Simulation summary

[LDA on rescaled PBEsol geometries] Ni in Fm-3m, No. 225, [011] step on the (100) surface, no reconstruction, monolayer-high, from the (5 -1 1) vicinal surface with 6.1 Å wide terraces (remark: such dipoles came out smaller than the few measured ones): step dipole moment per repeat unit (positive when it reduces the work function) = 0.069 D